Q: What does RPBE give for HfZrWN3 (P3m1, trigonal)?
A: The electronic density of states near the Fermi level (within about 0.2 eV) is 0.462 states/eV per atom.

Task: estimate the r²SCAN+D3(BJ) result for TiSnTe4 (P2/m, monoclinic) (under 4 GPa pressure).
Answer: volume 27.3 Å^3/atom

Q: What does DFT (PBE) give for CaMgCuS3 (P-6) (+2% uniaxial strain along [0001])?
A: The calculated energy gap is 0.00 eV.

Task: estimate the PET-MAD-S 1.6 (machine-learned potential) result for In2GaPAs2 (P3m1) (remark: without LO-TO splitting).
Answer: top zone-centre optical mode 347 1/cm

Q: What does r2SCAN meta-GGA give for GaAlPSb (I-4m2)?
A: The electron effective mass is 0.13 m_e.

Q: What does DFT (PBEsol) give for hexagonal La2O3 (P-3m1) (-4.5% biaxial strain in the (11-20) plane, other dimensions held)?
A: The directionally averaged hole effective mass (harmonic mean) is 1.248 m_e, the E_strain is 60.50 meV/atom and the direction-averaged in-plane stress σ_ip (positive for tension) is -14.62 GPa.

Q: What does HSE06 hybrid DFT give for Ca2FeH6 (Fm-3m) (on the lattice of Ca2OsH6)?
A: The calculated energy gap is 3.81 eV.

Q: What does PET-OMat-S (machine-learned potential) give for WMoN2 (P-3m1, trigonal)?
A: The volume is 10.1 Å^3/atom.

Q: What does EAM (force field) give for CuAl5 (P-3m1, trigonal) (-4.5% strain along [0001], no Poisson relaxation) (remark: without LO-TO splitting)?
A: The top zone-centre optical mode is 322 1/cm.

Task: estimate the DFT (PBE) result for Cd8SSeTe6 (Pmm2) (+1% biaxial strain in the (100) plane).
Answer: volume 34.0 Å^3/atom

Task: estimate the DFT (PBE) result for PtPd2Ni3Si3 (Amm2, orthorhombic) (-0.8% isotropic strain within the (010) plane).
Answer: lattice parameter a 3.480 angstrom, b 10.74 angstrom, c 6.139 angstrom, crystal density 9.675 g/cm^3, average distance from each atom to its closest neighbor 2.372 angstrom and d_min(Si–first shell) 2.329 angstrom

Task: estimate the DFT (PBE) result for gamma-Y2Si2O7.
Answer: ΔE_f -3.22 eV per atom

Q: What does DFT (PBE) give for RbLaZr2O6 (Amm2) (+2.4% biaxial strain in the (001) plane, other dimensions held)?
A: The average distance from each atom to its closest neighbor is 2.216 angstrom, the d_min(Zr–first shell) is 2.080 angstrom and the distance from zirconium to the furthest atom in its first coordination sphere is 2.200 angstrom.

Task: estimate the PET-OMat-S (machine-learned potential) result for Ti2Ta3Nb3C4 (P3m1, trigonal) (ε_[0001] = -1.5%, uniaxial).
Answer: E_strain 3.321 meV/atom and uniaxial stress (+ tensile, − compressive) -5.166 GPa

Q: What does DFT-LDA give for CdSnO2 (P21/m, monoclinic)?
A: The volume is 16.4 Å^3/atom.

Q: What does DFT (PBE) give for PdFe (P4/mmm) (on the lattice of NiFe)?
A: The min. optical phonon freq. at Γ (imag. as negative) is 233.8 1/cm.

Q: What does DFT (PBE) give for In2GaPSb2 (P3m1) (remark: without LO-TO splitting)?
A: The top zone-centre optical mode is 286 1/cm.

Task: estimate the SCAN result for Bi2InGaO6 (P-6m2, hexagonal).
Answer: directionally averaged hole effective mass (harmonic mean) 1.332 m_e

Q: What does DFT-LDA give for Sn8S7Se (Fmm2)?
A: The volume is 23.0 Å^3/atom.

Q: What does PET-OMAD-S (machine-learned potential) give for Mg2PI (P3m1, trigonal)?
A: The B_0 is 25 GPa.

Q: What does DFT (PBEsol) give for Ge3N4 (P31c) (-0.75% uniaxial strain along [1-100])?
A: The volume is 12.4 Å^3/atom.

Task: estimate the DFT (PBE) result for In2GaNSb2 (P3m1, trigonal) (remark: without LO-TO splitting).
Answer: top zone-centre optical mode 473 1/cm

Task: estimate the DFT (PBEsol) result for Si2CGe (Pmm2).
Answer: lattice parameter a 3.411 angstrom, b 3.553 angstrom, c 5.083 angstrom, crystal density 3.795 g/cm^3 and average distance from each atom to its closest neighbor 2.077 angstrom

Task: estimate the PBE+D3(BJ) result for NaPBr4 (Cmcm, orthorhombic).
Answer: volume 32.8 Å^3/atom